Computed values

ligand redistribution Nb(CH₃O)₅(g) + Si₂H₆(g) → NbH(CH₃O)₄(g) + CH₃OSiH₂SiH₃(g) by transition-state theory with Eckart tunneling on ωB97M-V//ωB97X-D3(BJ) (remark: not checked against measurements) -> log10 of the fraction of collisions leading to reaction at 100 °C (high-pressure limit) -10.4, log10 of the fraction of collisions leading to reaction at 200 °C (high-pressure limit) -9.6, log10 of the fraction of collisions leading to reaction at 300 °C (high-pressure limit) -9.0, log10 of the fraction of collisions leading to reaction at 400 °C (high-pressure limit) -8.6
nickel monoaluminide [Pm3̄m], neutral Ni-site vacancy (V_Ni), chemical-potential range limited by precipitation of the pure elements or by vacancies forming spontaneously, without other compounds as competing phases by RPBE on r2SCAN geometries (remark: not checked against measurements) -> defect formation energy (Ni-rich) 1.04 eV, defect formation energy (Al-rich) 0.00 eV
amorphous InGaZnO₄ generated with a cooling rate of 270 K/ps, Ga atom (bonded to 5 O at 1.89 to 1.99 Å), quenched sample no. 6, free of defects by r2SCAN with semicore states (remark: such values missed their lab check; a learned potential made the glass; the sign means little, as η is near 1) -> C_Q(⁷¹Ga) 12.6 MHz
gas-phase reaction SiCl3(CH2CH2CH3) + Si(NH2)(OSiH3)3 → SiCl2(NH2)(CH2CH2CH3) + SiCl(OSiH3)3, second reactant: a molecular model of an amino group on oxide; surface modeled: silicon oxynitride by ωB97M-V//ωB97X-D3(BJ) (remark: not checked against measurements) -> enthalpy change of the reaction at 298 K -2.9 kJ/mol, reaction Gibbs free energy (T = 100 °C, p = 1 bar) -8.3 kJ/mol, reaction Gibbs free energy (T = 200 °C, p = 1 bar) -9.3 kJ/mol, reaction Gibbs free energy (T = 300 °C, p = 1 bar) -10.2 kJ/mol, reaction Gibbs free energy (T = 400 °C, p = 1 bar) -11.0 kJ/mol
ruthenium [Fm3̄m], substitutional Cd on the Ru site at the (111) intrinsic stacking fault by r2SCAN (VASP) -> ΔV_rel at a site remote from the fault plane 6.0 Å³
zinc-blende GaAs [F-43m], interstitial As, in its lowest form at each charge by HSE06 -> ε(0/-1) − E_VBM at ΔV/V = -1.5% (hydrostatic) 0.916 eV, ε(0/-1) − E_VBM for the lowest-energy orientation under [110] uniaxial stress at -1% strain 0.870 eV
4H-silicon carbide, Au substituting for Si (Au_Si), 2b site, 4 C neighbours, mean distance 1.89 Å, μi = μi(elemental phase) by r2SCAN with HSE06 band edges (remark: not checked against measurements) -> defect formation enthalpy with the Fermi energy at midgap 6.55 eV, favored charge state for the Fermi level at the gap center 0.00 e
vacuum-separated HfO₂ (001) slab containing 6 cation planes and constructed from the tetragonal structure (space group P42/nmc), top and bottom surfaces each with 2 HCl added per 25 Å², Miller indices of the 3.6 × 3.6 × 5.2 Å cell by r2SCAN+rVV10 (remark: not checked against measurements; sensitive to the arrangement of H) -> magnitude of the vacuum potential step across the slab 0.01 eV, change in ionization potential relative to the bare film (from the bulk VBM, averaged over both surfaces) 0.88 eV
TiSi2 [Fddd], free-standing 0.81 nm diameter [010] nanowire, with a the shortest axis and c the longest, 30 atoms per repeat, as Ti10Si20 by r²SCAN (remark: partly reconstructed from the ideal cut; magnetic here, unlike the bulk, perhaps spuriously; functionals differ widely on its moments) -> max. site magnetic moment 0.66 μB, minimum atomic magnetic moment m_min (negative when opposite to the largest moment) -0.06 μB, Σμ_i over all atoms in the 30-atom cell 1.60 μB
NCO⁺ formation by elimination of neutral Hf(NCO) from gas-phase Hf(NCO)₂⁺ by ωB97M-V//ωB97X-D3(BJ) (remark: not checked against measurements) -> 0 K dissociation energy 9.80 eV
non-crystalline SiO₂ with 4.1 surface OH groups per square nanometer, reaction [C4H11O2Si]* + Ru(tmm)(CO)3 → [C4H11O2Si]Ru(tmm)(CO)2* + CO (Ru(tmm)(CO)3 = tricarbonyl(trimethylenemethane)ruthenium) at a full inhibitor layer of butyltrihydroxysilane (bound by Si(nBu)(OH)3 + H* → SiC4H11O2* + H2O; 2.8 per nm²), 1.45 nm² periodic slab model by ωB97M-V//r2SCAN+rVV10 (remark: not checked against measurements; one patch of a glass that a learned potential made; the separated products may be too high; the slab has a lower form) -> overall energy change of reaction from isolated reactants to isolated products 0.59 eV
gaseous InBr3(C2H4) by PBE0-D3(BJ) -> electric dipole moment 3.79 D, HOMO energy, E_HOMO -8.30 eV, calculated energy difference between the LUMO and the HOMO 5.96 eV, ZPE correction to the electronic energy 145.4 kJ/mol, S°(298 K) 456 J/(mol K), harmonic frequency of the strongest IR band 1044 cm-1
gaseous SiFI, name: fluoroiodosilylene by PBE0-D3(BJ)//ωB97X-D3(BJ) (remark: not checked against measurements) -> VEA 1.03 eV, adiabatic electron affinity (AEA) 1.28 eV, anion vertical detachment energy 1.44 eV
B19 MoIr [Pmma], (010) top surface, current along [100], single crystal with fully diffuse surfaces by r2SCAN + a Boltzmann size-effect model (remark: not checked against measurements; its bulk resistivity comes from a calculation that missed its lab check; the phonons aren't converged) -> resistivity at 295 K for a film thickness of 5 nm 16.8 uOhm cm, resistivity at 295 K for a film thickness of 10 nm 14.1 uOhm cm, resistivity at 295 K for a film thickness of 20 nm 12.6 uOhm cm
SiCl₄ + HCOOH → SiCl₃OCHO + HCl (gas-phase protonolysis) by PW6B95-D3(BJ)//ωB97X-D3(BJ) -> enthalpy change of the reaction at 298 K 4.8 kJ/mol
wurtzite AlN with Mg on 25% of the cation sites and W on 8.33% of the cation sites, stress-free, one quasi-random Al32Mg12W4N48 cell by r2SCAN+rVV10 -> ECN(N) 3.7, mean bond distance of N to its bonded neighbours 1.915 Å
silicon, complex of a substitutional Ge dopant and the vacancy (Ge_Si–V_Si), charge +1, spin 1/2, about Cs symmetry, nucleus: Si with 3 Si at 2.34 Å, with the most spin by HSE06 (remark: sensitive to the k-mesh; rough, as it's sensitive to the k-mesh; the isotropic part lacks core polarization) -> ²⁹Si Fermi contact term -341 MHz, axial component b of the ²⁹Si hyperfine tensor (A∥ = a + 2b) -56.0 MHz
amorphous In-Ga-Zn oxide (In:Ga:Zn = 2:1:2), nearest metal to an H on metal at an O vacancy holding one H (charge -1; with two electrons trapped on metals) by LAK ΔSCF on r2SCAN geometries (remark: not checked against measurements; a learned potential made the glass; without the cell's charged background, about 0.2 eV higher per unit of positive charge; most sites may ionize in a larger cell; some sites aren't minima in HSE06; some sites include a lasting rearrangement of the glass; most sites are probably less stable than at charge +1) -> In 3d core-level shift (CLS) averaged over 5 In sites and referenced to the mean In binding energy in the defect-free film -0.10 eV, min. ΔBE(In 3d) (5 In sites, vs. mean In BE of the defect-free film) -0.30 eV, In 3d BE shift vs. the defect-free film's In mean (highest of 5 sites occupied by In) 0.21 eV
formation of cyclo[CH(Si)CHCHCHCH]* and H* from cyclo[CH(SiH)CHCHCHCH]* on the Si termination of PtSi(011) (lattice constants b < a < c) by harmonic transition-state theory on RPBE//rev-vdW-DF2 -> 200 °C forward rate constant, log10(k/s⁻¹) 9.0, 300 °C forward rate constant, log10(k/s⁻¹) 9.8, 400 °C forward rate constant, log10(k/s⁻¹) 10.3, log10 of the site-normalized backward rate constant in s⁻¹ at unit coverages, 300 °C 6.3
zinc-blende GeSi, Mn substituting for Si (Mn_Si), ordered host lattice, charge-neutral defect, N↑ − N↓ = 3 by HSE06 (remark: rough, as its electronic state depends on the k-points) -> on-site force constant of Mn along the softest direction 7.0 eV/Å², intermediate principal value of the onsite force-constant tensor Φii of the manganese atom 7.0 eV/Å², maximum principal value of the onsite force-constant tensor Φii of the manganese atom 10.2 eV/Å²
the gas-phase ion-pair formation e⁻ + BMe2(OH) → BMe(OH)⁺ + CH3⁻ + e⁻ by CCSD(T)//ωB97X-D3(BJ) (remark: not checked against measurements) -> thermodynamic threshold (T = 0 K) 10.55 eV
the bcc Mo(110) / CsCl-type ScAl(110) junction, listed from the bottom up, matched at 9:4 surface cells, strained by up to 0.4%, each crystal's close-packed rows turned from the last one's by 19° by r²SCAN (remark: this method missed its lab check; an idealized interface) -> Wa for ScAl over Mo 3.53 J/m²
monoclinic zirconia, La substituting for Zr (La_Zr), charge 0, spin 1/2, about C1 symmetry, nucleus: Zr with 7 O at 2.04 to 2.26 Å, 3.18 Å from the atom with the most spin by PBEsol on HSE06 geometries (remark: a lower, rearranged state exists; the isotropic part lacks core polarization) -> anisotropic component (A∥ − A_iso)/2 of the ⁹¹Zr hyperfine tensor 0.10 MHz
platinum [Fm3̄m], vacancy-trapped fluorine, F adjacent to 12 Pt by r²SCAN (remark: run without spin, though r2SCAN would give the crystal moments) -> d_min(F-Pt) 2.76 Å, F–vacancy distance (vacancy on the nearest ideal Pt site) 0.00 Å